First-principles data

With r²SCAN+rVV10, we obtain for the reaction HfCp(NMe2)3 → Hf(C5H5)(NMe2)2* + NMe2* (HfCp(NMe2)3 = (cyclopentadienyl)tris(dimethylamido)hafnium) at a full inhibitor layer of 1,3-dimethylimidazol-2-ylidene (bound by IMe → C5H7N2* + ½ H2; 3.8 per nm²), less one molecule per cell, on Ru (0001), bare (in-plane cell area 1.57 nm²) (remark: not checked against measurements; a product has no bond to the surface, and might desorb) a reaction energy to the adsorbed products, relative to the separated reactants of 0.69 eV.
With optB88-vdW//rev-vdW-DF2, we obtain for the reaction CH3C(CH2)(CH3)NH2* → CH3C(CH)(CH3)NH2* + H* on Mo(110) (remark: not checked against measurements) a ΔE_rxn (species adsorbed separately) of -0.58 eV.